{"formula": "K₂AgAsCl₆", "sg": "R3̄", "xc": "r²SCAN+rVV10", "energy separation ΔE to the next valence band [eV]": 0.86}
{"formula": "HfWO4", "sg": "Cmmm", "xc": "r²SCAN+U", "largest spin magnetic moment in an atom-centered sphere [μ_B]": 0.95}
{"formula": "AgCm₂Cl₈", "sg": "C2/m", "xc": "r²SCAN+rVV10", "heat of formation [eV per atom]": -2.04}
{"formula": "barium cuprate (BaCuO₂)", "sg": "P3₁21", "xc": "r²SCAN+U", "net spin moment [Bohr magnetons per atom]": 0.25}